atomic oxygen on the Ru(0001) surface following a 3 L O2 exposure at 350 K by PET-MAD (a learned potential) -> adsorption energy of the last O atoms -3.40 eV, mean O adsorption energy -3.46 eV